Computed values

monoclinic strontium indium arsenide Sr$_{3}$In$_{2}$As$_{4}$(1 1 0) slab (C2/m, monoclinic), 12.1 Å thick | rev-vdW-DF2 | VBM depth below vacuum 3.76 eV